At the r²SCAN + spin-orbit coupling level, monoclinic BaPt2S4 (barium platinum sulfide) in P21/m (remark: The undoped crystal's own electrons and holes change the coefficient by 10 μV/K or more up to 10¹⁸ per cm³ at 900 K, and the second set's often at heavier doping and lower temperature too. Those values hang on the gap, and on giving electrons and holes the same relaxation time. r2SCAN usually makes a gap too narrow. HSE06 gives these bands a gap of 2.12 eV) shows a undoped conductivity over relaxation time (900 K) of 0.0022 ×10¹⁸ per Ω m s.
At the r2SCAN meta-GGA level, Ti2Ni2AlSb in I-42d shows a rms displacement along one axis at 298 K (Ti) of 0.066 Å, a rms displacement along one axis at 298 K (Ni) of 0.065 Å, a rms displacement along one axis at 298 K (Al) of 0.071 Å and a rms displacement along one axis at 298 K (Sb) of 0.062 Å.
According to r²SCAN and PBEsol+U, tetragonal SrCaFe2As2F2 in P4mm has a strongest infrared line of 245 cm-1, a strongest infrared line's intensity of 844 km/mol, a total infrared intensity of 2184 km/mol and a highest polar longitudinal frequency of 398 cm-1.
According to HSE06 + spin-orbit coupling, electrons in Pt2SeS3 in C2/m has a highest power factor over relaxation time (with a coefficient of at least 100 microvolt per K, 300 K) of 20 ×10¹⁰ W/(m K² s).
At the HSE06 hybrid DFT level, Ba2Ca2BiPO in I4mm shows an electronic permittivity of 7.66, a refractive index of 2.77, a birefringence of 0.259, a reflectance below the gap of 0.220 and an electronic polarisability of 32.6 Å³ per formula unit.
At the r2SCAN meta-GGA level, tetragonal Ca-Ag-Zn compound CaAg4Zn2 in I4/mmm shows a phonon energy below which half of the resistivity at 77 K lies of 10 meV.
According to r²SCAN+U, trigonal BaCo2F6 (barium cobalt fluoride) in P-31m has a volume of 15.7 Å³ per atom.
According to r2SCAN meta-GGA, monoclinic SrCaTi2Ge2O10 in P21 (600 K) has a median free path (heat carriers) of 5.3 nm, a median speed (heat carriers) of 3.1 km/s and a median lifetime (heat carriers) of 1.7 ps.